YThSi2 (Pmma), (1 1 1)-oriented surface by r2SCAN -> work function 3.43 eV
Cd2Al4Cr3Te12 (P-3m1), (0001)-oriented surface by r2SCAN+rVV10 -> work function 5.05 eV
KHf2S4 (Pnma), (1 0 0)-oriented surface by r2SCAN -> work function 2.68 eV
Pt4Si3As (P21), (10-1) surface by PBEsol -> work function 4.76 eV
SrSc3HfInCON (Cmcm), (0 1 0)-oriented surface by r2SCAN -> work function 1.77 eV
BiSc4Se3 (P4/nmm), (001) surface by rev-vdW-DF2 -> work function 4.23 eV
D022 TaAl3 (I4/mmm), (101) surface by r2SCAN -> work function 4.39 eV; vs lab value: TaAl3 (phase not stated): work function 3 eV (1500 K, approximate)
V2B5 (P6/mmm), (0001)-oriented surface by r2SCAN -> work function 6.51 eV